According to transition-state theory with Eckart tunneling on ωB97M-V//ωB97X-D3(BJ), the gas-phase reaction H2O + Si(OCH3)(OSiH3)3 → CH3OH + Si(OH)(OSiH3)3 (second reactant: a molecular model of a methoxy group; surface modeled: silica) (remark: not checked against measurements) has a log₁₀ of the second-order rate constant (cm³ molecule⁻¹ s⁻¹) in the infinite-pressure limit at 100 °C of -27.4, a log₁₀ of the second-order rate constant (cm³ molecule⁻¹ s⁻¹) in the infinite-pressure limit at 200 °C of -24.8, a log₁₀ of the second-order rate constant (cm³ molecule⁻¹ s⁻¹) in the infinite-pressure limit at 300 °C of -23.0 and a log₁₀ of the second-order rate constant (cm³ molecule⁻¹ s⁻¹) in the infinite-pressure limit at 400 °C of -21.8. According to transition-state theory with Eckart tunneling on r²SCAN-D4//ωB97X-D3(BJ), the gas-phase protolysis Pt(CH3)2(cod) + HCOOH → Pt(HCOO)(CH3)(cod) + CH4 (cod: 1,5-cyclooctadiene) (remark: the same calculation in ωB97M-V missed its lab check on rates) has a log₁₀ of the second-order rate constant (cm³ molecule⁻¹ s⁻¹) in the infinite-pressure limit at 100 °C of -23.1, a log₁₀ of the second-order rate constant (cm³ molecule⁻¹ s⁻¹) in the infinite-pressure limit at 200 °C of -21.4, a log₁₀ of the second-order rate constant (cm³ molecule⁻¹ s⁻¹) in the infinite-pressure limit at 300 °C of -20.2 and a log₁₀ of the second-order rate constant (cm³ molecule⁻¹ s⁻¹) in the infinite-pressure limit at 400 °C of -19.4. According to transition-state theory with Eckart tunneling on ωB97M-V//ωB97X-D3(BJ), the gas-phase reaction between WOCl$_{4}$ and atomic H yielding WOCl$_{3}$ and HCl by abstraction (remark: not checked against measurements; strong spin-orbit coupling is left out) has a log₁₀ of the second-order rate constant (cm³ molecule⁻¹ s⁻¹) in the infinite-pressure limit at 100 °C of -12.0, a log₁₀ of the second-order rate constant (cm³ molecule⁻¹ s⁻¹) in the infinite-pressure limit at 200 °C of -11.6, a log₁₀ of the second-order rate constant (cm³ molecule⁻¹ s⁻¹) in the infinite-pressure limit at 300 °C of -11.2 and a log₁₀ of the second-order rate constant (cm³ molecule⁻¹ s⁻¹) in the infinite-pressure limit at 400 °C of -11.0. At the transition-state theory with Eckart tunneling on r²SCAN-D4//ωB97X-D3(BJ) (ωB97X-V for some structures) level, the vapor-phase conversion of WCl$_{6}$ and BH$_{3}$ into WHCl$_{5}$ and BH$_{2}$Cl by exchange of ligands (remark: not checked against measurements; one step's saddle wasn't found in DFT) shows a log₁₀ of the second-order rate constant (cm³ molecule⁻¹ s⁻¹) in the infinite-pressure limit at 100 °C of -14.9, a log₁₀ of the second-order rate constant (cm³ molecule⁻¹ s⁻¹) in the infinite-pressure limit at 200 °C of -14.3, a log₁₀ of the second-order rate constant (cm³ molecule⁻¹ s⁻¹) in the infinite-pressure limit at 300 °C of -13.8 and a log₁₀ of the second-order rate constant (cm³ molecule⁻¹ s⁻¹) in the infinite-pressure limit at 400 °C of -13.5.